Computed values

When Mg6CdV2O12 in I41/amd is calculated with r2SCAN+U, the crystal density is 3.96 g/cm³ and the energy relative to competing phases is 79 meV/atom. We ran r2SCAN on BeBO2F in P-6m2 and found that its E_form is -2.9 eV per atom.